DFT results

Task: estimate the transition-state theory on rev-vdW-DF2//r²SCAN+rVV10 result for the reaction SiH2Cl* + H* → SiH2* + HCl(g) (elimination from an adsorbed fragment; the group's Cl leaves with the other site's H) at two neighbouring atoms of a step's edge (Si-SiH2Cl and Si-H) on Si(001)-(2×1):H surface with SB steps of the nonrebonded type, bare only at the reaction site (slab model with a 4.73 nm² lateral cell) (remark: not checked against measurements; a lower path may exist; the products lie above the transition state).
Answer: log k (base 10, s⁻¹), 400 °C -6.5, log k (base 10, s⁻¹), 600 °C -2.1, log k (base 10, s⁻¹), 800 °C 0.7 and log k (base 10, s⁻¹), 1000 °C 2.7